Simulation summary

Task: estimate the HSE06 result for the Hf2Te3(10-10) surface (R-3, no. 148) (7.9 Å film).
Answer: average DOS within approximately ±0.2 eV of the Fermi level 0.276 states/eV per atom

Q: What does r2SCAN+rVV10 give for W3MoCr2 (P4/mmm)?
A: The average DOS within approximately ±0.2 eV of the Fermi level is 0.494 states/eV per atom.

Task: estimate the HISS result for the HfTi6Sn4(10-11) surface (R-3m, no. 166) (9.5 Å film).
Answer: average DOS within approximately ±0.2 eV of the Fermi level 0.532 states/eV per atom

Q: What does r2SCAN give for the (100) surface of TaCu (P4/nmm) (11.1 Å film)?
A: The average DOS within approximately ±0.2 eV of the Fermi level is 0.713 states/eV per atom.

Q: What does PBEsol give for the Au3Ag6In2(100) surface (C2/m, no. 12) (8.7 Å film) (remark: doubtful)?
A: The average DOS within approximately ±0.2 eV of the Fermi level is 0.265 states/eV per atom.

Q: What does HSE12s give for the (001) surface of Hf2CrN3 (Immm) (9.2 Å film)?
A: The average DOS within approximately ±0.2 eV of the Fermi level is 0.225 states/eV per atom, the spin polarisation of the electronic states near the Fermi level is 29.48 % and the maximum site-projected spin moment is 2.778 μB.

Q: What does SCC-DFTB (tight binding) give for Ag4Si (P-421c)?
A: The average DOS within approximately ±0.2 eV of the Fermi level is 0.151 states/eV per atom.

Q: What does HSE06 give for the Ta2Si(100) surface (Pnma, no. 62) (16.8 Å film)?
A: The average DOS within approximately ±0.2 eV of the Fermi level is 0.388 states/eV per atom.